Simulation summary

## Sr3Cu2Mo4O16 [P1]
r²SCAN+U results
shear elastic modulus: 20 GPa
modulus of elasticity: 54 GPa

## N4Pa3Y [P4/nmm]
r2SCAN results
shear elastic modulus: 105 GPa
modulus of elasticity: 270 GPa